Computed values

BaPtF (R-3m); r²SCAN shifted to the HSE06 gap + spin-orbit coupling; ordinary-ray index of refraction at a wavelength of 589 nm: 3.72; refractive index along the c axis at 589 nm: 2.41
Cs₃Zr₂I₉ (P6₃/mmc); r²SCAN+rVV10 shifted to the HSE06 gap; ordinary-ray index of refraction at a wavelength of 589 nm: 2.09; refractive index along the c axis at 589 nm: 2.47
WO₃ (Pm); r²SCAN shifted to the HSE06 gap; n(589 nm) at 50° from c: 2.17; index of refraction at 40° to the a-axis for a wavelength of 589 nm: 2.27; index of refraction for b-polarized light (589 nm): 2.31 [measured: WO3 (P21/c): refractive index = 2.5 (single crystal, 298 K, mean of principal indices, modified Chaulnes method)]
RbTlOsF₆ (P312); r²SCAN shifted to the HSE06 gap; ordinary-ray index of refraction at a wavelength of 589 nm: 1.64; refractive index along the c axis at 589 nm: 1.56
Li2Tl2GeTe4 (Fmm2); r²SCAN+rVV10 shifted to the HSE06 gap; na(589 nm): 4.05; index of refraction for b-polarized light (589 nm): 3.86; refractive index along the c axis at 589 nm: 4.08
Rb₂CaZn₂O₄ (C2/m); r²SCAN shifted to the HSE06 gap; refractive index at 589 nm for light polarized nearly perpendicular to the ab plane: 1.80; index of refraction for b-polarized light (589 nm): 1.85; index of refraction at 8° to the a-axis for a wavelength of 589 nm: 1.86
Li₃Sc₃RhO₈ (R-3m); r²SCAN shifted to the HSE06 gap; ordinary-ray index of refraction at a wavelength of 589 nm: 1.88; refractive index along the c axis at 589 nm: 1.71
Cs₃BiO₄ (Imm2); r²SCAN+rVV10 shifted to the HSE06 gap; na(589 nm): 1.83; index of refraction for b-polarized light (589 nm): 1.84; refractive index along the c axis at 589 nm: 1.87
Sr2BiAlSe5 (Cmc21); r²SCAN+rVV10 shifted to the HSE06 gap; na(589 nm): 3.05; index of refraction for b-polarized light (589 nm): 2.98; refractive index along the c axis at 589 nm: 2.97
ZrTiS4 (P-3m1); r²SCAN+rVV10 shifted to the HSE06 gap; ordinary-ray index of refraction at a wavelength of 589 nm: 3.84; refractive index along the c axis at 589 nm: 3.53
KCeON (R3m); r²SCAN shifted to the HSE06 gap; ordinary-ray index of refraction at a wavelength of 589 nm: 2.51; refractive index along the c axis at 589 nm: 2.08
PbBeF₄ (I4₁/amd); r²SCAN shifted to the HSE06 gap; ordinary-ray index of refraction at a wavelength of 589 nm: 1.60; refractive index along the c axis at 589 nm: 1.63 [measured: PbBeF4 (phase not stated): refractive index = 1.62 (at 589 nm, greatest principal value)]
Ba2O(SO4) (C2/m); r²SCAN shifted to the HSE06 gap; refractive index (589 nm, nearly ⊥ bc plane): 1.71; index of refraction for b-polarized light (589 nm): 1.73; n(589 nm) at 5° from c: 1.75
LaBiF₆ (Amm2); r²SCAN shifted to the HSE06 gap; na(589 nm): 1.75; index of refraction for b-polarized light (589 nm): 1.77; refractive index along the c axis at 589 nm: 1.73
C7H7ClN2O3 (C2/c); r²SCAN+rVV10 shifted to the HSE06 gap; index of refraction at 42° to the a-axis for a wavelength of 589 nm: 1.68; index of refraction for b-polarized light (589 nm): 1.76; n(589 nm) at 22° from c: 2.13
PbMgNiO₄ (Imma); r²SCAN+U shifted to the HSE06 gap; na(589 nm): 2.06; index of refraction for b-polarized light (589 nm): 2.10; refractive index along the c axis at 589 nm: 2.17
Tl2PbCuF6 (P-1); r²SCAN shifted to the HSE06 gap; refractive index at 589 nm for light polarized nearly perpendicular to the ab plane: 1.76; index of refraction at 34° to the a-axis for a wavelength of 589 nm: 1.82; n (λ = 589 nm, E at 34° to b): 1.82
NH₄CN₇ (P2₁); r²SCAN+rVV10 shifted to the HSE06 gap; index of refraction at 33° to the a-axis for a wavelength of 589 nm: 1.47; index of refraction for b-polarized light (589 nm): 1.77; n(589 nm) at 22° from c: 2.16
AgBCl₄ (P-42c); r²SCAN+rVV10 shifted to the HSE06 gap; ordinary-ray index of refraction at a wavelength of 589 nm: 1.73; refractive index along the c axis at 589 nm: 1.74
Pb₂SnCl₆ (P4₂/mnm); r²SCAN shifted to the HSE06 gap + spin-orbit coupling; ordinary-ray index of refraction at a wavelength of 589 nm: 2.22; refractive index along the c axis at 589 nm: 2.18
Rb2ZrSi3O9 (P63/m); r²SCAN shifted to the HSE06 gap; ordinary-ray index of refraction at a wavelength of 589 nm: 1.64; refractive index along the c axis at 589 nm: 1.67
Rb₄Hf₃S₁₄ (C2/c); r²SCAN+rVV10 shifted to the HSE06 gap; n(589 nm) at 4° from c: 2.30; index of refraction for b-polarized light (589 nm): 2.32; refractive index (589 nm, nearly ⊥ bc plane): 2.53
NaIO3 (Pnma); r²SCAN shifted to the HSE06 gap; na(589 nm): 1.77; index of refraction for b-polarized light (589 nm): 1.98; refractive index along the c axis at 589 nm: 1.98 [measured: refractive index = 1.63 (orthorhombic, at 589 nm, middle principal value), refractive index = 1.74 (orthorhombic, at 589 nm, greatest principal value)]
Cs₂GeI₂Cl₄ (I4/mmm); r²SCAN+rVV10 shifted to the HSE06 gap; ordinary-ray index of refraction at a wavelength of 589 nm: 2.15; refractive index along the c axis at 589 nm: 2.44